DFT results

When Ge on Si's site next to a vacancy of N in β-Si3N4 (P63/m) (charge 0, spin 1/2, on the N site with 3 Si at a mean 1.73 Å, about Cs symmetry, nucleus: Si with 3 N at 1.71 to 1.73 Å, 3.25 Å from the atom with the most spin) is calculated with HSE (remark: the isotropic part lacks core polarization), the isotropic ²⁹Si hyperfine parameter A_iso is -380 MHz and the ²⁹Si dipolar hyperfine coupling T (A∥ = a_iso + 2T) is -28.4 MHz.

When a vacancy of Si next to interstitial H in alpha-quartz SiO2 (P3221) (charge -2, spin 1/2, about C1 symmetry, nucleus: Si with 4 O at 1.58 to 1.64 Å, 3.71 Å from the atom with the most spin) is calculated with DD-PBE0 on HSE06 geometries (remark: the isotropic part lacks core polarization), the isotropic ²⁹Si hyperfine parameter A_iso is -11.7 MHz and the ²⁹Si dipolar hyperfine coupling T (A∥ = a_iso + 2T) is -1.38 MHz.

We ran r2SCAN on HSE06 geometries on copper incorporated on the silicon sublattice in 4H-SiC (P63mc) (4H polytype, charge -1, spin 1, on the hexagonal site of Si, about C3v symmetry, nucleus: Si with 4 C at 1.84 to 1.90 Å, 3.14 Å from the atom with the most spin, mean of 3 alike) (remark: not fully relaxed; the isotropic part lacks core polarization) and found that its isotropic ²⁹Si hyperfine parameter A_iso is 9.04 MHz and its ²⁹Si dipolar hyperfine coupling T (A∥ = a_iso + 2T) is 0.25 MHz.

When Sn on Si's site next to interstitial Si in diamond cubic Si (Fd-3m) (charge +1, spin 1/2, about Cs symmetry, nucleus: Si with 4 Si at 2.35 to 2.36 Å, 4.5 Å from the atom with the most spin, mean of 2 alike) is calculated with PBEsol on HSE06 geometries (remark: this charge is never the stable one; the isotropic part lacks core polarization), the isotropic ²⁹Si hyperfine parameter A_iso is -63.0 MHz and the ²⁹Si dipolar hyperfine coupling T (A∥ = a_iso + 2T) is -1.51 MHz.

When the phosphorus–vacancy complex (P(Ge)–V(Si)) in zinc-blende SiGe (an ordered alloy, charge 0, spin 1/2, about Cs symmetry, nucleus: Si with 4 Ge at 2.40 Å, 6.08 Å from the atom with the most spin) is calculated with r2SCAN on HSE06 geometries (remark: the isotropic part lacks core polarization), the isotropic ²⁹Si hyperfine parameter A_iso is -13.7 MHz and the ²⁹Si dipolar hyperfine coupling T (A∥ = a_iso + 2T) is -2.10 MHz.

We ran PBEsol on HSE06 geometries on N on O's site next to a vacancy of O in HfSiO4 (I41/amd) (charge 0, spin 1/2, about Cs symmetry, nucleus: Si with 4 O at 1.63 to 1.65 Å, 5.5 Å from the atom with the most spin) (remark: this charge is never the stable one; the isotropic part lacks core polarization) and found that its isotropic ²⁹Si hyperfine parameter A_iso is -14.5 MHz and its ²⁹Si dipolar hyperfine coupling T (A∥ = a_iso + 2T) is -0.49 MHz.